Simulation summary

Mg_Hf point defect close to the interface of amorphous HfO2 on amorphous SiO2, distance to interface 2 = 0.2 Å, in a-SiO2, O coordination number 7
functional: TASK
remark: one site in one model; shallow levels aren't counted; includes a wider rearrangement of the stack
equilibrium trap charge state with EF at Ev of a-HfO2: 0.00 e
q(EF = E_CBM), a-HfO2: -2 e